{"compound": "Mg2Ag4Zn3", "space_group": "C2/m", "method": "DFT (r2SCAN)", "states at the Fermi level per eV per atom of its element (Ag 4d)": 0.028, "states at the Fermi level per eV per atom of its element (Zn 3d)": 0.004}
{"compound": "Sc3RuPd2Ga3", "space_group": "P-62m", "method": "DFT (r2SCAN)", "electrons per atom (filled shells, Ga 4s)": 1.2, "band centre from the Fermi level (filled shells, Ga 4s) [eV]": -6.65, "electrons per atom (filled shells, Ga 4p)": 2.4, "band centre from the Fermi level (filled shells, Ga 4p) [eV]": -2.69}